First-principles data

HSE gives monoclinic BaSrCaPbSe4 (P2/m, No. 10) (remark: doubtful) a harmonic mean of the directional hole effective masses of 0.502 m_e.

r2SCAN+D3(BJ) gives triclinic ordered Sn0.5Si0.25Ge0.25SSe (P1, No. 1) (remark: doubtful) a harmonic mean of the directional hole effective masses of 0.569 m_e.